DFT results

Mn2V3O8 (Pca21) by r²SCAN+U -> density ρ 4.50 g/cm3, formation energy ΔE<sub>cp</sub> relative to the most competing phases 38 meV per atom